- tetragonal ordered Ba0.5Sr0.5Si2 (I-4m2), +0.75% biaxial strain parallel to (001): PET-OMAD-S (machine-learned potential) energy relative to the unstrained structure 0.788 meV per atom, average in-plane stress (tensile positive) 0.693 GPa
- rhombohedral ordered In0.2Sc0.8N (R-3m): DFT (PBEsol) electron effective mass m* 0.36 m0
- NbVN2 (Pmm2), -0.5% uniaxial strain along [100]: DFT (PBE) N(E) within ~0.4 eV of E_F 0.184 states/eV per atom
- NbWCo4 (F-43m): DFT (PBEsol) formation energy -0.10 eV atom⁻¹